Computed values

8-formula-unit BaZrO3 perovskite supercell with 4 Ca substituted for Ba, one quasi-random cell, stress-free, space group Pm
functional: HSE06 on r2SCAN+rVV10 geometries
remark: not checked against measurements
calculated VBM–CBM gap: 5.01 eV

Al-doped wurtzite Ga0.75Sc0.25N with Al on 16.7% of cation sites, zero stress, single Ga28Sc12Al8N48 SQS, lowest-energy unconstrained switching path found, 48 f.u. reversed
functional: HSE06 on r2SCAN+rVV10 geometries
calculated VBM–CBM gap (at the transition state): 3.59 eV

wurtzite ZnO alloyed with Li and In at 4.17% and 4.17% of the cation sites, respectively, stress-free, Zn44Li2In2O48 SQS supercell, one configuration
functional: HSE06 on r2SCAN+rVV10 geometries
remark: this method missed its lab check
calculated VBM–CBM gap (counting any defect levels): 2.40 eV

planar-constrained layered hexagonal phase of AlN with scandium occupying entire c-axis columns at a cation fraction of 41.7%, Al28Sc20N48 periodic cell, no epitaxial constraint, relaxed lattice
functional: r2SCAN+rVV10
remark: the same calculation in HSE06 missed its lab check
calculated VBM–CBM gap (counting any defect levels): 1.50 eV

antipolar orthorhombic (Pbca) ZrO2 doped with 3.12 cat.% Ca, charge-compensated by oxygen vacancies on 1.56% of the O sites, coherent with the (111) plane of the polar phase at -3% biaxial strain, in its own most stable orientation, one SQS supercell (Zr31CaO63)
functional: r²SCAN
remark: not checked against measurements
calculated VBM–CBM gap (counting any defect levels): 4.20 eV

antipolar orthorhombic (Pbca) ZrO2 doped with 6.25 cat.% Sr, charge-compensated by oxygen vacancies on 3.12% of the O sites, stress-free, Zr30Sr2O62 SQS supercell, one configuration
functional: HSE06 on r2SCAN+rVV10 geometries
remark: not checked against measurements
calculated VBM–CBM gap (counting any defect levels): 5.26 eV

rutile TiO2 with 1 Y for Ti and 1 F for O in 16 formula units, lowest arrangement found, stress-free, space group Cm
functional: DD-PBE0 on r2SCAN+rVV10 geometries
remark: not checked against measurements; the rutile cell can't hold a distortion that may lower it
calculated VBM–CBM gap: 3.16 eV

HfO2 in the orthorhombic Pbcn structure with 6.25% Sn substitution on the cation sublattice, stress-free, Hf30Sn2O64 SQS supercell, one configuration
functional: r2SCAN+rVV10
remark: not checked against measurements
calculated VBM–CBM gap (counting any defect levels): 4.97 eV

t-Hf0.5Zr0.5O2:Sr (P42/nmc) with 3.12% Sr on the cation sublattice and 1.56% charge-compensating V_O on the O sublattice, coherent with the (001) plane of the polar phase at -1% biaxial strain, in its own most stable orientation, one SQS supercell (Zr16Hf15SrO63)
functional: HSE06 on r2SCAN+rVV10 geometries
remark: not checked against measurements
calculated VBM–CBM gap (counting any defect levels): 5.66 eV

polar orthorhombic (Pca21) Hf0.5Zr0.5O2 with Er on 6.25% of the cation sites and compensating vacancies on 1.56% of the O sites, (001) film at +2% biaxial strain, one quasi-random Hf15Zr15Er2O63 cell
functional: r2SCAN+rVV10
remark: not checked against measurements; 4f levels left out
calculated VBM–CBM gap (counting any defect levels): 3.76 eV

180° DW on (110) in tetragonal KNbO3, biaxially strained by -1% in the plane perpendicular to the polarization
functional: r2SCAN+rVV10
remark: not checked against measurements
calculated VBM–CBM gap (of a single domain, on the supercell's k-mesh): 2.09 eV
calculated VBM–CBM gap (with the walls, on the supercell's k-mesh): 2.08 eV
valence band maximum referenced to the monodomain VBM: 0.00 eV
CBM relative to the single-domain CBM: -0.01 eV

vacancy-compensated Ti-doped Al0.75Sc0.25N in the layered hexagonal phase, kept flat, with 18.8% Ti and 6.25% vacancies per cation site, stress-free, Al24Sc12Ti9N48 SQS supercell, one configuration
functional: r2SCAN+rVV10
remark: the same calculation in HSE06 missed its lab check
calculated VBM–CBM gap (counting any defect levels): 1.40 eV